Computed values

With DFT (PBE), we obtain for NiPt3Si4 (Pm, No. 6) (-1% (010) biaxial strain) a lattice constant a of 5.445 Å, a lattice constant b of 3.608 Å, a lattice constant c of 5.888 Å, a density of 10.86 g/cm³, a mean distance to the nearest neighbour of 2.385 Å and a shortest distance from Pt to its first shell of neighbours of 2.356 Å.
Calculations on AlGa5P6 (C222, No. 21) ((001) plane strained biaxially by +2.4%, remaining dimensions unchanged) with DFT (PBEsol) (remark: doubtful) yield an electron effective mass of 0.32 m_e.
With vdW-DF-cx, we obtain for Pb3Si3N8 (R3, No. 146) a hole mass (harmonic mean over directions) of 1.363 m_e.
With PET-OMat-S (machine-learned potential), we obtain for NiCoFe (P3m1, No. 156) (+1% (0001) biaxial strain) a volume of 11.2 Å³/atom.